Formula, Space group, Case, Method, Remark, Substitution energy [eV]
TiFe6Sn6, P6/mmm, "In substituting for Sn (site 1 of 3), 1 in 18", PET-OMat-S (machine-learned potential), not the ground state, 0.2
hexagonal Th5Pb3, P6_3/mcm, "germanium on the lead site (GePb), 1 in 12", SevenNet-0 (machine-learned potential), -, -0.9
tetragonal Zr4RhCo, I422, "hafnium on the zirconium site (HfZr), 1 in 16", r2SCAN, -, 0.0
cubic Pd2Si, Fm-3m, "aluminum on the silicon site (AlSi), 1 in 8", r2SCAN, -, -0.3
B2 CoAl, Pm-3m, "copper on the cobalt site (CuCo), 1 in 16", optB88-vdW, doubtful: it includes the strain energy of another functional's geometry, 1.1
Ta2NbVN4, P-6m2, "Fe substituting for V, 1 in 4", HSE06, doubtful: the cell isn't fully relaxed, 2.8
kesterite Cu2ZnSnSe4, -, "sodium on the copper site (NaCu) (site 2 of 2), 1 in 10", optB88-vdW, -, -1.2
tetragonal MgZn4Te5, I-4m2, "cadmium on the zinc site (CdZn) (site 1 of 2), 1 in 12", LDA, doubtful: it includes the strain energy of another functional's geometry, 0.0
cubic Be3ZnSe4, P-43m, "iodine on the selenium site (ISe), 1 in 32", HSE06, doubtful, 3.3
trigonal In2Au2Sn, P-3m1, "gallium on the gold site (GaAu), 1 in 12", r2SCAN, -, 0.4
orthorhombic Sr2PtPd3Si4, C222, "silver on the palladium site (AgPd) (4-fold site), 1 in 9", PET-OMat-S (machine-learned potential), -, 1.4
zincblende InAs, F-43m, "sulfur on the arsenic site (SAs), 1 in 16", r2SCAN, doubtful, -0.2